crystal  space group  case  method  remark  result
SiO2  C2/m  interstitial O  DFT (r2SCAN)  -  binding energy E_b of one inserted O atom -2.03 eV; relaxation volume of one O interstitial -26.5 Å^3; change in total cell magnetisation on addition of one oxygen atom 0.00 Bohr magnetons
1T-HfS2  P-3m1  -  a calculation of effective masses (r2SCAN on HSE06+D3's structure, without spin-orbit coupling)  -  electron effective mass in the lightest direction 0.46 mₑ; m*_e along the heaviest axis 2.26 mₑ; DOS effective mass of electrons m_de 2.02 mₑ; energy separation to the next conduction band at the CBM 3.16 eV; minimum CB to CB+1 separation ΔE_min around the CBM 2.88 eV; abs(E_c↑ − E_c↓) 0.00 eV
Ru2NbGe  I4/mmm, #139  -  DFT (r2SCAN)  the magnetic order is undecided  net spin moment 0.2 μB/atom
(0 1 2)-oriented CaMo5O8 surface  P21/c, #14  -  DFT (r2SCAN)  -  surface energy σ 2.1 J/m²
(01-15)-oriented Sr3Nb2O8 surface  R-3m, #166  -  HSE06, as a correction to r2SCAN  a learned potential puts a cut that couldn't be used 0.07 J/m² lower; the crystal distorts in a learned potential  electron affinity χ calculated with HSE06 1.56 eV; IP (HSE06, most stable facet) 7.39 eV
LiSc32N32  P-43m, #215  no spin  DFT (r2SCAN)  -  volume 11 Å³/atom
Zr4SiC2  P63/mmc  (0001) surface, slab: large  DFT (r2SCAN)  -  E_ad of H using r²SCAN -1.51 eV
(1 0 0)-oriented HfTi7N8 surface  Fm-3m, #225  -  r2SCAN+rVV10  -  surface energy σ 1.8 J/m²